First-principles data

DFT (r2SCAN) predicts that GaAl<sub>2</sub>P<sub>2</sub>Sb in I-4m2, tetragonal (-2.4% uniaxial strain along [001]) has a unit cell dimension a of 4.058 Å, a cell parameter along the c axis of 16.73 Å, a density ρ of 3.705 g/cm3, an average nearest-neighbor distance of 2.430 Å, a smallest first-neighbour distance of antimony of 2.596 Å and a longest Sb–neighbour distance in the first coordination sphere of 2.596 Å.

DFT (r2SCAN) gives MgZnGa4O8 in R3m a unit cell dimension a of 5.878 Å, a cell parameter along the c axis of 14.34 Å, a density ρ of 5.765 g/cm3 and an average nearest-neighbor distance of 1.932 Å.

r2SCAN+D3(BJ) gives SOF<sub>2</sub> (thionyl difluoride) in Pca2<sub>1</sub>, orthorhombic (remark: doubtful: two programs disagree under rVV10) a unit cell dimension a of 5.525 Å.

DFT (r2SCAN) gives Ag<sub>3</sub>In in Pmm2, orthorhombic a unit cell dimension a of 3.182 Å, a lattice parameter b of 4.753 Å, a cell parameter along the c axis of 4.884 Å, a density ρ of 9.857 g/cm3 and an average nearest-neighbor distance of 2.904 Å.